First-principles data

r²SCAN+rVV10 gives orthorhombic GeS2 [Fdd2] a ΔEf of -0.39 eV per atom. Experimentally, GeS2 (phase not stated) has a formation enthalpy of -125.4 kJ/mol (298 K).
r²SCAN+rVV10 gives MgIn2SnAs4 [I-42m] a crystallographic density Dx of 5.03 g/cm³, an energy relative to the most stable decomposition products of 0 meV per atom and an atomization energy per atom of 3.23 eV per atom.
r2SCAN predicts that a (10-10)-oriented BaPd3Ga2 surface [P6/mmm] has a specific surface energy of 1.09 J/m².
r²SCAN+rVV10 predicts that a (100)-oriented S8O surface [Pca2_1] has a specific surface energy of 0.19 J/m².
r2SCAN predicts that Ni2Zn5 [P4/mbm] has a net magnetic moment μ of 0.00 μB/atom.
RPBE gives a (10-10)-oriented Mn12Ge5 surface [R32] a H adsorption energy (RPBE) of -0.51 eV, a N adsorption energy (RPBE) of -1.41 eV and a ΔE_H* − ΔE_N* (RPBE) of 0.91 eV.
PBEsol gives MgZr2O5 [Cmcm] a net magnetic moment μ of 0.00 μB/atom.
r2SCAN gives a (0001)-oriented Zr5CuBi3 surface [P6_3/mcm] a specific surface energy of 1.29 J/m².
r²SCAN+rVV10 predicts that Dy2ZnS4 [Pnma] has a crystallographic density Dx of 5.23 g/cm³ and an energy relative to the most stable decomposition products of 32 meV per atom.
r2SCAN gives Th5Rh2 [C2/c] a mean atomic volume of 28.1 Å³ per atom.
HSE06 predicts that LaGeSbO6 [P312] has a computed electronic band gap of 5.52 eV.
r²SCAN, for its lowest face gives PtSi2 [Pnnm] a surface energy of 0.91 J/m² and an electron work function of 4.70 eV.
r2SCAN gives TiV2Si6 [C222] a shear modulus of elasticity of 151 GPa and a Young's modulus (Y) of 353 GPa.
r2SCAN predicts that ordered Mg0.5Zn0.5S [I-42d] has a crystallographic density Dx of 3.03 g/cm³, an energy relative to the most stable decomposition products of 27 meV per atom and an atomization energy per atom of 3.58 eV per atom.
r2SCAN gives a (101)-oriented Ag2BeSiSe4 surface [I-4] a specific surface energy of 0.36 J/m².
r²SCAN+rVV10 gives Rb4SBr2 [I41/amd] a computed electronic band gap of 2.25 eV.